Calculated properties

r²SCAN predicts that Sr₂(NO₃)(OH)₃ in P6̄2m has a shear elastic modulus of 20.9 GPa, a Young's modulus of elasticity of 56.3 GPa, a Poisson coefficient of 0.35, a ρ_calc of 3.57 g/cm^3, an inverse volume compressibility of 60.8 GPa and a universal elastic anisotropy (AU) of 1.0.
r²SCAN predicts that BiRuSe in P2₁/c has an average electron effective mass of 0.49 mₑ.
r2SCAN+rVV10 predicts that Ba₂AuHfSe₅ in Cmc2₁ has a Ba 5d partial density of states at the Fermi level per eV per Ba atom of 0.035, an Au 5d partial density of states at the Fermi level per eV per Au atom of 0.29, a Hf 5d partial density of states at the Fermi level per eV per Hf atom of 0.031 and a Se 4p partial density of states at the Fermi level per eV per Se atom of 0.24.
r²SCAN gives Pd3Cu3Al2 in Pmmm a worst-axis ρ0λ of 18.1 ×10⁻¹⁶ Ω m².
r²SCAN gives CaGeP in P4/nmm an electronic DOS at the Fermi energy of 0.25 per eV per atom.
r²SCAN gives Ag₄(SO₄)Te in P2₁3 a computed band gap of 1.26 eV.
r2SCAN+rVV10 gives Y₂InBi in Cmcm an ε1 at 633 nm of 5.7 and an optical dielectric constant (imaginary part, 633 nm) of 15.
r²SCAN predicts that Pt₂InSb in P6̄m2 has an EFG tensor eigenvalue Vzz for In of 9.15 ×10²¹ V/m², a ηQ(In) of 0.00, a modulus of the indium nuclear quadrupole coupling e²Qq/h of 171 MHz, a highest In NQR frequency of 28.5 MHz, an EFG tensor eigenvalue Vzz for Sb of 1.77 ×10²¹ V/m² and a ηQ(Sb) of 0.00.
r²SCAN predicts that Y3Cu3Ga8 in C2/m has a reflectivity at 450 nm of 56 %, a reflectivity at 550 nm of 59 %, a reflectivity at 633 nm of 59 % and a reflectivity at 650 nm of 59 %.
r²SCAN predicts that Li₂TmScSe₄ in P2/m has an EFG tensor eigenvalue Vzz for Sc of -0.21 ×10²¹ V/m², a ηQ(Sc) of 0.77, a modulus of the scandium nuclear quadrupole coupling e²Qq/h of 1.13 MHz and a highest Sc NQR frequency of 0.226 MHz.
r2SCAN+rVV10 gives BaSrSb₃ in Pnna a modulus of the strontium nuclear quadrupole coupling e²Qq/h of 17.1 MHz and a highest Sr NQR frequency of 2.83 MHz.
r²SCAN gives NiAu₂Zn in P4/mmm a computed electronic band gap Eg with SOC included of 0.00 eV.
r2SCAN+rVV10 predicts that CuHP₂O₆ in C2/c has an average atomic basin volume of copper from Bader analysis of 15.9 Å^3, an average atomic basin volume of hydrogen from Bader analysis of 1.0 Å^3, an average atomic basin volume of phosphorus from Bader analysis of 2.8 Å^3 and an average atomic basin volume of oxygen from Bader analysis of 15.2 Å^3.
r²SCAN gives MgRu₂P₂ in I4/mmm an unscreened Drude ħω_p of 4.16 eV, a lowest of the three principal unscreened plasma energies of 4.08 eV, a position of the lowest plasmon resonance of 22.84 eV, a total solar absorptance of an opaque surface of 53 %, a daylight transmittance of a 10 nm film of 33 % and a bandwidth of hyperbolic dispersion of 0.00 eV.
r²SCAN gives Nb2PdPt9 in P4/mmm an average Bader charge of Nb of 1.74 e, an average Bader charge of Pd of 0.08 e and an average Bader charge of Pt of -0.40 e.
HSE gives K7O2Br3 in I4/mmm a computed band gap of 2.20 eV.